Formula, System, Theory, Remark, Stable charge state q at EF = EV (In0.5Ga0.5As) [e], Stable charge q at the In0.5Ga0.5As conduction-band edge Fermi level position [e]
As_Ga near the Al2O3/As-terminated In0.5Ga0.5As(001) interface, "5.4 Å from interface 2 on the In0.5Ga0.5As side, lower As-terminated In0.5Ga0.5As (001) abutting Al2O3, 4×As coordination", HISS, one site in one model; shallow levels aren't counted, 2, 0.00